Computed values

[HSE06] HfO2 [Pca21], interstitial H next to interstitial O, charge 0, spin 1/2, about C1 symmetry, nucleus: O with 1 O at 2.05 Å and 3 Hf at 2.09 to 2.22 Å, 2.05 Å from the atom with the most spin (remark: this charge is never the stable one; the electron may be partly the host's own): PAW-sphere p spin population of the atom = 0.359 electrons
[HSE06] β-Si3N4 [P63/m, #176], (O_{i} + V_{Si}) complex, charge +3, spin 1/2, about C1 symmetry, nucleus: N with 2 N at 1.35 to 1.36 Å and 1 O at 1.37 Å, part of the defect and with the most spin: PAW-sphere p spin population of the atom = 0.356 electrons
[HSE06] wurtzite GaN, Ti_{i}, charge +2, spin 1, about C3v symmetry, nucleus: N with 4 Ga at 1.98 to 2.02 Å and 1 Ti at 2.34 Å, 2.34 Å from the atom with the most spin, mean of 3 alike: PAW-sphere p spin population of the atom = 0.019 electrons
[HSE06] beta-Ga2O3 [C2/m, #12], (V_{Ga} + Si_{Ga}) complex, charge -1, spin 1/2, on the Ga site with 4 O at a mean 1.84 Å and the Ga site with 4 O at a mean 1.84 Å, about Cs symmetry, nucleus: O with 3 Ga at 1.84 to 1.95 Å, 2.47 Å from the atom with the most spin (remark: this charge is never the stable one): PAW-sphere p spin population of the atom = 0.040 electrons